Computed values

Compound & Symmetry & System & Functional & Remark & Result \\
\hline
Hf3Si3N8 & C2 & - & WC & doubtful & harmonic average of the effective mass of holes over crystal directions 1.362 mₑ \\
Ca2AgBiSe4 & P2/m & - & LDA & - & harmonic average of the effective mass of holes over crystal directions 0.336 mₑ \\
Sr2YO3F & P4/nmm & - & r2SCAN & - & harmonic average of the effective mass of holes over crystal directions 1.163 mₑ \\
ordered In0.375Ga0.5Al0.125N & Pm & - & mBJ & - & harmonic average of the effective mass of holes over crystal directions 0.621 mₑ; median energy of optical excitations 8.102 eV \\
CS2 & P42/mnm & - & r²SCAN+rVV10 & doubtful & harmonic average of the effective mass of holes over crystal directions 1.156 mₑ \\
ordered Sn0.75Si0.25SSe & P2/m & biaxial ε_∥ = +1.5%, (100) plane & r²SCAN+D3(BJ) & - & harmonic average of the effective mass of holes over crystal directions 1.060 mₑ; strain energy 5.068 meV/atom; average in-plane stress (tensile positive) 2.274 GPa \\
C4H3N3 & Pc & +4.5% axial strain in the [001] direction & N12 & doubtful & harmonic average of the effective mass of holes over crystal directions 6.561 mₑ \\
LiLa2RuO6 & P21/c & - & PBEsol & doubtful: the gap is so narrow that the bands may be inverted & harmonic average of the effective mass of holes over crystal directions 2.122 mₑ \\
C8H6N2O2S4 & P-1 & - & rVV10 & - & harmonic average of the effective mass of holes over crystal directions 0.743 mₑ \\
Ba3GeTe4 & P4/mmm & - & r2SCAN & - & harmonic average of the effective mass of holes over crystal directions 0.488 mₑ; median energy of optical excitations 3.070 eV \\
C5H4O3 & P21/c & at 2 GPa & rVV10 & doubtful & harmonic average of the effective mass of holes over crystal directions 6.938 mₑ \\
ordered W0.5Mo0.5S0.25Se1.75 & P3m1 & biaxial ε_∥ = +1.5%, (0001) plane & GLLB-SC & - & harmonic average of the effective mass of holes over crystal directions 1.093 mₑ \\
As2SSe2 & R-3m & - & rev-vdW-DF2 & - & harmonic average of the effective mass of holes over crystal directions 0.199 mₑ; G_H 27.63 GPa; Hill Young's modulus E_H 67.85 GPa; elastic stiffness c11 120.3 GPa; elastic stiffness c12 26.87 GPa \\
NaGeBiTe3 & P3m1 & -1% uniaxial strain along [0001] & r2SCAN & - & harmonic average of the effective mass of holes over crystal directions 0.470 mₑ; strain energy 0.415 meV/atom; uniaxial tensile stress (negative in compression) -0.418 GPa \\
KScS2 & P6_3/mmc & - & r2SCAN & - & harmonic average of the effective mass of holes over crystal directions 0.601 mₑ \\
KIBr6 & P-1 & - & MGGAC & doubtful & harmonic average of the effective mass of holes over crystal directions 1.335 mₑ \\